Simulation summary

MS-PBEl gives ordered Zn0.25Hg0.75P2 in C2/m (-0.75% biaxial strain parallel to (100)) a density of states within about 0.4 eV of the Fermi level of 0.164 states/eV per atom. GGA-PBEsol predicts that BiSb3Te6 in C2 (remark: doubtful: a label or description may not fit the structure that was computed) has a density of states within about 0.4 eV of the Fermi level of 0.587 states/eV per atom. GGA-PBEsol gives CuPt9Cr2 in P4/mmm a density of states within about 0.4 eV of the Fermi level of 1.109 states/eV per atom, a spin polarisation near the Fermi level of 36.29 % and a largest spin moment on one atom of 2.460 μB. HSE gives CoPd2 in C2/m (spins alternating (010) planes) a density of states within about 0.4 eV of the Fermi level of 0.312 states/eV per atom and a largest spin moment on one atom of 2.517 μB. PBEsol+SOC gives In12Cr in Im-3 (remark: not the ground state) a density of states within about 0.4 eV of the Fermi level of 0.489 states/eV per atom, a largest spin moment on one atom of 3.382 μB and a largest orbital moment on one atom, in size of 0.029 μB. HLE17 predicts that CrNi4Se8 in F-43m (remark: not the ground state) has a density of states within about 0.4 eV of the Fermi level of 0.597 states/eV per atom, a spin polarisation near the Fermi level of 35.10 % and a largest spin moment on one atom of 3.556 μB. rev-vdW-DF2 predicts that MnPt3Se8 in C2/m has a density of states within about 0.4 eV of the Fermi level of 0.358 states/eV per atom, a spin polarisation near the Fermi level of -28.52 % and a largest spin moment on one atom of 2.648 μB. DFT-LDA predicts that FePt4Pd in P4/mmm (spins parallel) has a density of states within about 0.4 eV of the Fermi level of 1.261 states/eV per atom, a spin polarisation near the Fermi level of 4.64 % and a largest spin moment on one atom of 2.660 μB. GAM gives InNi2 in Pnma (under uniaxial strain of +1.5% in the [001] direction, other dimensions fixed) a density of states within about 0.4 eV of the Fermi level of 0.807 states/eV per atom. DFT-LDA gives VTiS2 in P-3m1 a density of states within about 0.4 eV of the Fermi level of 0.740 states/eV per atom. BEEF-vdW predicts that TiTaNbHfC4 in P-1 (-1.6% biaxial strain parallel to (100)) has a density of states within about 0.4 eV of the Fermi level of 0.291 states/eV per atom. SCAN+rVV10 predicts that WO2 (tungsten dioxide) in Pbcn (with the lattice vectors of SnO2) has a density of states within about 0.4 eV of the Fermi level of 0.361 states/eV per atom. v2-sregTM predicts that AuMnZr6 in Fmmm has a density of states within about 0.4 eV of the Fermi level of 1.070 states/eV per atom. rev-vdW-DF2 predicts that Pt5SSe4Te5 in P3m1 (+0.5% biaxial strain parallel to (0001)) has a density of states within about 0.4 eV of the Fermi level of 0.382 states/eV per atom, an energy relative to the unstrained cell of 0.559 meV/atom and a mean in-plane stress, positive in tension of 0.802 GPa. MS-PBEl gives Pd5Ni5Ta2 in Pmmm a density of states within about 0.4 eV of the Fermi level of 0.810 states/eV per atom. SOGGA predicts that AlNb2TiC2 in P63/mmc (with the lattice vectors of HfNb2AlC2) has a density of states within about 0.4 eV of the Fermi level of 0.334 states/eV per atom.